Calculated properties

## H-terminated diamond(100)-(2×1), one H per dimer atom, at an adsorbed HCl density of 3.0 per nm², cell area 1.01 nm²
r²SCAN+rVV10 results
remark: a rebuilt layer, which a real surface needn't reach; from a provisional projection
⟨ICOHP⟩ of intact C–C back bonds, before modification, surface C sites taking up 1 added Cl: -10.08 eV
average back-bond ICOHP to C after surface modification (unbroken bonds, surface C with 1 added Cl): -10.11 eV